{"compound": "InNbRuS5", "space_group": "I-4, #82", "method": "r2SCAN+rVV10", "calculated smallest valence-to-conduction band separation at the same k-point [eV]": 0.21}
{"compound": "Ba2ScOsO6", "space_group": "Fm-3m, #225", "method": "r²SCAN", "net magnetization [μB/atom]": 0.00}